otherwise uncovered germanium (001) surface with 2×1 periodicity, reaction BH* → B* + H* (decomposition of an adsorbed fragment; the group's H moves to a surface Ge atom that is bonded to its site) bridging neighbouring atoms of two dimers in one row (Ge and Ge), 2.56 nm² cell; rev-vdW-DF2//r²SCAN+rVV10 (remark: not checked against measurements; the surface rearranged as it relaxed); E_rxn to the product, at the best site located 0.82 eV
a-SiO2 with an OH site density of 4.1 sites/nm², reaction O-H* + HfCp(NMe2)3 → O-Hf(C5H5)(NMe2)2* + HNMe2 (HfCp(NMe2)3 = (cyclopentadienyl)tris(dimethylamido)hafnium) at a full inhibitor layer of methanesulfonic acid (bound by MeSO3H + OH* → CH3SO3* + H2O; 3.4 per nm²), less one molecule per cell,, 1.45 nm² cell; rev-vdW-DF2//r²SCAN+rVV10 (remark: not checked against measurements; an unconfirmed saddle; one patch of a glass that a learned potential made; the slab has a lower form); transition-state level, with the zero of energy at the separated reactants -0.14 eV; reaction barrier from the adsorbed state 0.55 eV; inhibitor-induced shift in transition-state energy (inhibited minus uninhibited surface, each at its best site) 1.32 eV
Ti–N bond breaking by HF2⁻(aq) in the Ti(OH)3-NHTi(OH)3 cluster model of an oxidized Ti nitride surface, 3 further explicit waters, etchant at 1 mol/L, a path on which the metal first binds the new group; r²SCAN-D4/SMD//B3LYP-D4 (remark: this method missed its lab check; includes the metal's uptake of water; the metal may hold too few waters; forms with a further bridge, which can be much lower, were left out); reactant-complex free energy at 25 °C, referenced to the free reactants -25.5 kJ mol⁻¹; relative Gibbs energy of TS1 (Ti-F formation, 25 °C, separated reactants taken as zero) -1.5 kJ mol⁻¹; relative free energy ΔG of IM1 at 25 °C (bond still intact, new ligand other than water at the metal centre, separated reactants taken as zero) -48.1 kJ mol⁻¹; G(TS2) − ΣG(isolated reactants) for the Ti–F bond-forming step at 25 °C -36.9 kJ mol⁻¹; ΔG of the second intermediate vs. separated reactants (bond intact, new ligand other than H2O on the metal, 25 °C) -88.4 kJ mol⁻¹; TS3 free energy vs. free reactants (Ti-N bond rupture, 25 °C) -58.6 kJ mol⁻¹
the gas-phase ion-pair formation e⁻ + InMe2(Me-amd) → InMe(Me-amd)⁺ + CH3⁻ + e⁻, Me-amd: N,N'-dimethylacetamidinato; B2GP-PLYP-D3(BJ)//ωB97X-D3(BJ) (remark: not checked against measurements); 0 K thermochemical limit for the reaction 8.14 eV
cleavage of the Sn–O bond by aqueous OH⁻ in the Sn(OH)3-OSn(OH)3 cluster model of SnO2, 3 further explicit waters, etchant at 1 mol/L, hydrolysis; B3LYP-D4/C-PCM (remark: this method missed its lab check; the metal has fewer neighbors than in many solids, so may react far more easily than its film; the metal may hold too few waters; ωB97M-V's barriers on metals are below measured ones; forms with a further bridge, which can be much lower, were left out); free energy rise between the two structures that determine the ωB97M-V barrier (25 °C) 43.4 kJ mol⁻¹
gaseous Sn(OAc), name: (acetato)tin; ωB97M-V without VV10//ωB97X-D3(BJ); permanent electric dipole moment 0.68 D
AuCu3-type LaPd3, r2SCAN structure; PBEsol + Boltzmann transport with a constant mean free path (remark: not checked against measurements); orbital MR (B ⊥ I, Bλ = 100 T nm, three-axis average) 0.18 %; orbital MR (B ⊥ I, Bλ = 1000 T nm, three-axis average) 12 %; orbital contribution to the longitudinal magnetoresistance at Bλ = 100 T nm, averaged over x, y and z 0.24 %; orbital contribution to the longitudinal magnetoresistance at Bλ = 1000 T nm, averaged over x, y and z 14 %
gas-phase reaction Si2H6 → SiH4 + SiH2; transition-state theory on CCSD(T)//ωB97M-V with Lindemann falloff (remark: the same calculation in ωB97M-V missed its lab check on main-group rates; the saddle lies below the separated products); upper-limit log10 k (k in s⁻¹) at 300 °C with 100 Pa of N2 as bath gas -4.1
wurtzite AlN with Ga on 12.5% of the cation sites and Gd on 12.5% of the cation sites, stress-free, one quasi-random Al36Ga6Gd6N48 cell; r²SCAN+rVV10; effective CN of Al 4.0; average bond length l_av of Al 1.904 Å; effective CN of Gd 4.0; average bond length l_av of Gd 2.215 Å; effective CN of Ga 4.0; average bond length l_av of Ga 1.968 Å
Ni5Al3 in Cmmm, off-center Cl on Ni's site, the 4h Ni site, with the a axis shorter than b; r²SCAN (remark: not checked against measurements); formation energy relative to the most stable Cl site in the extreme Ni-rich limit, where a native defect has zero formation energy 0.78 eV; formation energy relative to the most stable Cl site in the extreme Al-rich limit, where a native defect has zero formation energy 0.11 eV; ΔE_f relative to the most stable Cl site (midpoint chemical potentials) 0.33 eV
corundum (Al2O3), oxygen divacancy, charge 0; r²SCAN (remark: such values missed their lab check); initial-state O 1s core-level binding-energy shift relative to the perfect crystal, averaged over 2 atoms 2.3 Å from the defect center 0.10 eV; initial-state O 1s core-level binding-energy shift relative to the perfect crystal, averaged over 2 atoms 2.5 Å from the defect center 0.01 eV; initial-state O 1s core-level binding-energy shift relative to the perfect crystal, averaged over 2 atoms 2.9 Å from the defect center 0.04 eV; initial-state O 1s core-level binding-energy shift relative to the perfect crystal, averaged over 2 atoms 3.4 Å from the defect center 0.05 eV; initial-state O 1s core-level binding-energy shift relative to the perfect crystal, averaged over 2 atoms 3.8 Å from the defect center 0.10 eV; initial-state O 1s core-level binding-energy shift relative to the perfect crystal, averaged over 2 atoms 5.0 Å from the defect center -0.06 eV
gas-phase reaction Rh(hfac)(cod) → Rh(cod) + hfac, cod: 1,5-cyclooctadiene, hfac: hexafluoroacetylacetonato; a collision-limit estimate on ωB97M-V//PBE0-D3(BJ) (remark: not checked against measurements); upper-bound log10 k(p→∞) at 200 °C, with k in s⁻¹ -28.5; upper-bound log10 k(p→∞) at 300 °C, with k in s⁻¹ -19.6; upper-bound log10 k(p→∞) at 400 °C, with k in s⁻¹ -13.4
gaseous SiHMe(OEt), name: ethoxohydrido(methyl)silicon; ωB97M-V//ωB97X-D3(BJ); Si 3p AO contribution to the ionized MO (vertical ionization) 56 %; Si 3s AO contribution to the ionized MO (vertical ionization) 14 %; O 2p AO contribution to the ionized MO (vertical ionization) 12 %; H 1s AO contribution to the ionized MO (vertical ionization) 9 %; C 2p AO contribution to the ionized MO (vertical ionization) 4 %; share of the vertical-ionization hole orbital not accounted for by the isolated atoms' occupied shells 4 %
pristine molybdenum (110) substrate, N atom (bonded to 2 C and Ti, and to Mo of the surface; one of 3 alike) of intact adsorbed Ti(NMe2)4, coverage 0.89 per nm²; r²SCAN on r²SCAN+rVV10 geometries; ground-state Bader charge of N -1.27 e; final-state Bader charge of N, including the core-hole charge -1.22 e; change in adsorbate Bader electron population from the ground state to the core-hole state (overestimates electron transfer) 0.65; difference between the highest and lowest initial-state N 1s shifts of like atoms 0.14 eV
the gas-phase dissociative electron attachment e⁻ + MoF4(NH2) → MoF4 + NH2⁻; CCSD(T)//ωB97X-D3(BJ) (remark: not checked against measurements; some of this molecule's thresholds have a large triples correction); 0 K thermochemical limit for the reaction 2.35 eV
wurtzite GaN in P63mc, N on Ga's site, net spin 1 μB at charge -1 and 2 μB at charge -2; r²SCAN (remark: the spin is unsure; this method missed its lab check); (−1/−2) level relative to the valence band maximum 2.19 eV; (−1/−2) level's depth below the conduction band minimum 0.18 eV